Calculated properties

We ran scalar-relativistic CCSD(T) on an isolated pair of neutral Zn and Sr atoms (lowest electronic state found, relative to the separate atoms) (remark: not checked against measurements; less sure, as one determinant describes the pair poorly) and found that its interatomic potential energy U(r) at r = 1.3 Å is 39.04 eV, its interatomic potential energy U(r) at r = 1.4 Å is 27.34 eV, its interatomic potential energy U(r) at r = 1.5 Å is 19.63 eV and its interatomic potential energy U(r) at r = 1.6 Å is 14.50 eV.
We ran scalar-relativistic ωB97M-V on an isolated neutral He–Ni atom pair (lowest electronic state found, relative to the separate atoms) (remark: not checked against measurements) and found that its interatomic potential energy U(r) at r = 1.2 Å is 2.712 eV, its interatomic potential energy U(r) at r = 1.3 Å is 1.778 eV, its interatomic potential energy U(r) at r = 1.4 Å is 1.239 eV, its interatomic potential energy U(r) at r = 1.5 Å is 0.914 eV, its interatomic potential energy U(r) at r = 1.6 Å is 0.665 eV and its interatomic potential energy U(r) at r = 1.8 Å is 0.410 eV.
We ran scalar-relativistic PBE0 on an isolated neutral Al–Sn atom pair (lowest electronic state found, relative to the separate atoms) (remark: not checked against measurements) and found that its interatomic potential energy U(r) at r = 1.2 Å is 46.51 eV, its interatomic potential energy U(r) at r = 1.3 Å is 31.48 eV, its interatomic potential energy U(r) at r = 1.4 Å is 21.45 eV, its interatomic potential energy U(r) at r = 1.5 Å is 14.51 eV, its interatomic potential energy U(r) at r = 1.6 Å is 9.598 eV and its interatomic potential energy U(r) at r = 1.8 Å is 3.565 eV.
We ran scalar-relativistic LDA on an isolated neutral Al–Au atom pair (lowest electronic state found, relative to the separate atoms) (remark: not checked against measurements) and found that its interatomic potential energy U(r) at r = 0.25 Å is 9617.9 eV, its interatomic potential energy U(r) at r = 0.3 Å is 6159.2 eV, its interatomic potential energy U(r) at r = 0.35 Å is 4145.1 eV, its interatomic potential energy U(r) at r = 0.4 Å is 2891.3 eV, its interatomic potential energy U(r) at r = 0.45 Å is 2061.0 eV and its interatomic potential energy U(r) at r = 0.5 Å is 1493.9 eV.
We ran scalar-relativistic ωB97M-V on an isolated neutral S–Xe atom pair (lowest electronic state found, relative to the separate atoms) (remark: not checked against measurements) and found that its interatomic potential energy U(r) at r = 0.6 Å is 930.6 eV, its interatomic potential energy U(r) at r = 0.7 Å is 563.2 eV, its interatomic potential energy U(r) at r = 0.8 Å is 358.6 eV, its interatomic potential energy U(r) at r = 0.9 Å is 241.2 eV, its interatomic potential energy U(r) at r = 1 Å is 165.6 eV and its interatomic potential energy U(r) at r = 1.1 Å is 114.3 eV.
When an isolated neutral K–Co atom pair (lowest electronic state found, relative to the separate atoms) is calculated with scalar-relativistic MP2 (remark: not checked against measurements), the interatomic potential energy U(r) at r = 0.2 Å is 9684.3 eV, the interatomic potential energy U(r) at r = 0.25 Å is 6026.4 eV, the interatomic potential energy U(r) at r = 0.3 Å is 3888.2 eV, the interatomic potential energy U(r) at r = 0.35 Å is 2601.8 eV, the interatomic potential energy U(r) at r = 0.4 Å is 1814.1 eV and the interatomic potential energy U(r) at r = 0.45 Å is 1315.8 eV.
When an isolated neutral Zr–Re atom pair (lowest electronic state found, relative to the separate atoms) is calculated with scalar-relativistic PBE0 (remark: not checked against measurements), the interatomic potential energy U(r) at r = 0.8 Å is 612.1 eV, the interatomic potential energy U(r) at r = 0.9 Å is 365.0 eV and the interatomic potential energy U(r) at r = 1 Å is 218.5 eV.
When an isolated neutral Br–Y atom pair (lowest electronic state found, relative to the separate atoms) is calculated with scalar-relativistic r²SCAN (remark: not checked against measurements), the interatomic potential energy U(r) at r = 0.3 Å is 8666.0 eV, the interatomic potential energy U(r) at r = 0.35 Å is 5839.1 eV, the interatomic potential energy U(r) at r = 0.4 Å is 4043.5 eV, the interatomic potential energy U(r) at r = 0.45 Å is 2919.2 eV, the interatomic potential energy U(r) at r = 0.5 Å is 2169.7 eV and the interatomic potential energy U(r) at r = 0.6 Å is 1158.9 eV.
We ran scalar-relativistic CCSD(T) on an isolated neutral Au–Hg atom pair (lowest electronic state found, relative to the separate atoms) (remark: not checked against measurements) and found that its interatomic potential energy U(r) at r = 2.6 Å is -0.491 eV.
When an isolated neutral Kr–Nb atom pair (lowest electronic state found, relative to the separate atoms) is calculated with scalar-relativistic ωB97M-V (remark: not checked against measurements), the interatomic potential energy U(r) at r = 0.3 Å is 9267.0 eV, the interatomic potential energy U(r) at r = 0.35 Å is 6178.9 eV, the interatomic potential energy U(r) at r = 0.4 Å is 4319.2 eV, the interatomic potential energy U(r) at r = 0.45 Å is 3154.1 eV, the interatomic potential energy U(r) at r = 0.5 Å is 2271.0 eV and the interatomic potential energy U(r) at r = 0.6 Å is 1223.8 eV.
We ran scalar-relativistic Hartree-Fock on an isolated neutral Cd–Xe atom pair (lowest electronic state found, relative to the separate atoms) (remark: not checked against measurements) and found that its interatomic potential energy U(r) at r = 0.35 Å is 9469.5 eV, its interatomic potential energy U(r) at r = 0.4 Å is 6612.6 eV, its interatomic potential energy U(r) at r = 0.45 Å is 4805.2 eV, its interatomic potential energy U(r) at r = 0.5 Å is 3570.2 eV, its interatomic potential energy U(r) at r = 0.6 Å is 2027.9 eV and its interatomic potential energy U(r) at r = 0.7 Å is 1192.8 eV.
We ran scalar-relativistic MP2 on an isolated neutral Sc–Fe atom pair (lowest electronic state found, relative to the separate atoms) (remark: not checked against measurements) and found that its interatomic potential energy U(r) at r = 0.6 Å is 529.0 eV, its interatomic potential energy U(r) at r = 0.7 Å is 280.1 eV, its interatomic potential energy U(r) at r = 0.8 Å is 154.3 eV, its interatomic potential energy U(r) at r = 0.9 Å is 87.19 eV, its interatomic potential energy U(r) at r = 1 Å is 48.54 eV and its interatomic potential energy U(r) at r = 1.4 Å is -2.434 eV.
When an isolated neutral Ar–Rh atom pair (lowest electronic state found, relative to the separate atoms) is calculated with scalar-relativistic PBE0 (remark: not checked against measurements), the interatomic potential energy U(r) at r = 2 Å is 1.169 eV, the interatomic potential energy U(r) at r = 2.2 Å is 0.478 eV, the interatomic potential energy U(r) at r = 2.4 Å is 0.315 eV, the interatomic potential energy U(r) at r = 2.6 Å is 0.231 eV, the interatomic potential energy U(r) at r = 2.8 Å is 0.121 eV and the interatomic potential energy U(r) at r = 3 Å is 0.064 eV.
We ran scalar-relativistic PBE0 on an isolated neutral Li–Si atom pair (lowest electronic state found, relative to the separate atoms) (remark: not checked against measurements) and found that its interatomic potential energy U(r) at r = 1.2 Å is 8.352 eV, its interatomic potential energy U(r) at r = 1.3 Å is 6.023 eV, its interatomic potential energy U(r) at r = 1.4 Å is 4.280 eV, its interatomic potential energy U(r) at r = 1.5 Å is 2.577 eV, its interatomic potential energy U(r) at r = 1.6 Å is 1.217 eV and its interatomic potential energy U(r) at r = 1.8 Å is -0.535 eV.
We ran scalar-relativistic CCSD(T) on an isolated neutral Rb–Zr atom pair (lowest electronic state found, relative to the separate atoms) (remark: not checked against measurements) and found that its interatomic potential energy U(r) at r = 0.9 Å is 306.5 eV, its interatomic potential energy U(r) at r = 1 Å is 204.5 eV, its interatomic potential energy U(r) at r = 1.1 Å is 138.1 eV, its interatomic potential energy U(r) at r = 1.2 Å is 94.17 eV, its interatomic potential energy U(r) at r = 1.3 Å is 64.59 eV and its interatomic potential energy U(r) at r = 1.4 Å is 44.65 eV.
When an isolated pair of neutral Ar and Hf atoms (lowest electronic state found, relative to the separate atoms) is calculated with scalar-relativistic CCSD(T) (remark: not checked against measurements), the interatomic potential energy U(r) at r = 0.45 Å is 2441.1 eV, the interatomic potential energy U(r) at r = 0.5 Å is 1743.2 eV, the interatomic potential energy U(r) at r = 0.6 Å is 952.8 eV, the interatomic potential energy U(r) at r = 0.7 Å is 564.3 eV, the interatomic potential energy U(r) at r = 0.8 Å is 347.2 eV and the interatomic potential energy U(r) at r = 0.9 Å is 217.6 eV.